Simulation summary

| Crystal | Symmetry | Method | Bulk modulus [GPa] | measured |
|---|---|---|---|---|
| Ni2TiO4 | Fd-3m | r2SCAN+U+rVV10 | 201 | - |
| RaMg2Sb2 | P-3m1 | r2SCAN | 38 | - |
| CdHg8PbTl2Rb4S16 | F222 | r2SCAN | 19 | - |
| lanthanum cobalt hafnium oxide (La2CoHfO6) | P21/c | r2SCAN+U | 158 | - |
| LiSr4AsTe2Se | P63/mmc | r2SCAN+rVV10 | 41 | - |
| perovskite BiSrO3 | - | PBEsol | 118 | - |
| strontium magnesium vanadium oxide (Sr8MgV3O16) | C2/m | r2SCAN+U | 127 | - |
| Li-Cu compound LiCu3 | P63/mmc | r2SCAN | 106 | - |
| Ti2GeSi3 | C2 | r2SCAN | 141 | - |
| Ga2Si2O7 | C2/c | r2SCAN | 129 | - |
| AlGaZnCdSbAsS2 | P21 | r2SCAN | 63 | - |
| Co-Pt compound Co7Pt | Fm-3m | r2SCAN | 209 | - |
| lead lanthanum sulfide (Pb5La2S8) | C2/m | r2SCAN+rVV10 | 57 | - |
| Y6Ge2SiS14 | P3 | r2SCAN | 67 | - |
| Gd3Si2O6Cl5 | C2/m | r2SCAN | 54 | - |
| ruthenium germanide (Ru3Ge) | C2/m | LDA | 299 | - |
| thallium magnesium iodide (TlMgI3) | Pnma | r2SCAN | 17 | - |
| HfTaCN | P63mc | r2SCAN | 303 | - |
| strontium lanthanum oxide (Sr29La2O32) | I4/mmm | r2SCAN | 92 | - |
| gadolinium titanium niobate | P21/c | r2SCAN | 130 | - |
| GaNa2TeO4F3 | Imma | r2SCAN | 105 | - |
| Li-Mg-Ni compound LiMg6Ni | I4/mmm | r2SCAN | 47 | - |
| Sc3AsTe | Pnma | r2SCAN | 82 | - |
| beryllium aluminate | Pnma | r2SCAN+rVV10 | 239 | bulk modulus 242 GPa |
| Sc-Co-Ru compound Sc4CoRu3 | I4/mmm | r2SCAN | 131 | - |
| Mo12FeSi3 | Pmmm | r2SCAN | 259 | - |
| MgSi4C4O | P3m1 | PBEsol | 202 | - |
| La6Cs2Ge5Se7 | P1 | r2SCAN | 33 | - |
| Pd5Cu4Be9 | P4/mmm | r2SCAN | 169 | - |
| mercury zinc telluride (HgZnTe2) | P-4m2 | r2SCAN+rVV10 | 48 | - |
| SbP4 | P2/m | r2SCAN+rVV10 | 36 | - |
| Sn2In4MgTe5I4 | P3m1 | r2SCAN | 14 | - |